Computed values

r2SCAN run on TiGeSi2O8 (Imm2), at the lattice parameters of SnGeSi2O8 finished: calculated smallest direct gap = 2.078 eV
vdW-DF-cx run on ordered Cd0.5Zn0.5Al2O4 (F-43m) finished: calculated smallest direct gap = 3.212 eV
HSE06 run on SnSi4C5 (P3m1) finished: calculated smallest direct gap = 3.256 eV
HSE06@PBE run on LuCs3Cl3Br3 (R3m), under an applied pressure of 1 GPa finished: calculated smallest direct gap = 5.689 eV